Simulation summary

According to r2SCAN, a complex of a substitutional C impurity at the N site and a substitutional Hf impurity at the Al site (CN–HfAl) in w-aluminium nitride (net charge 0 e) (remark: such values missed their lab check) has a N 1s ΔBE (initial state, defective minus perfect crystal, 3-atom average at 2.5 Å from the defect center) of 0.14 eV, an initial-state chemical shift of the nitrogen 1s binding energy with respect to the defect-free host, averaged over 3 atoms 3.9 Å from the defect centre (3rd of 3 environments at that distance in descending order of value) of -0.18 eV, an initial-state N 1s core-level binding energy shift relative to the pristine crystal for an atom 3.9 Å from the defect center (2nd highest value among 3 inequivalent site types at that distance) of 0.18 eV and an initial-state N 1s BE shift vs. pristine bulk (one atom at 3.9 Å from the defect center, highest-valued of 3 distinct environments there) of 0.48 eV.
At the r2SCAN level, a complex of a substitutional P impurity at the N site and a vacancy on the Ga sublattice (PN–VGa) in wurtzite gallium(III) nitride in P63mc (net charge -3 e) (remark: such values missed their lab check) shows a N 1s ΔBE (initial state, defective minus perfect crystal, 2-atom average at 2.5 Å from the defect center) of -2.56 eV and an initial-state N 1s core-level binding energy shift relative to the pristine crystal for an atom 2.6 Å from the defect center of -2.54 eV.